formula & space group & system & theory & density of states within about 0.4 eV of the Fermi level [states/eV per atom] \\
\hline
SnTi$_2$Mg & P4/mmm & - & PBEsol & 1.022 \\
4Hb-TaSe2 & P63/mmc & Au substituting for Ta (site 2 of 2), 1 in 12 & rVV10 & 0.602 \\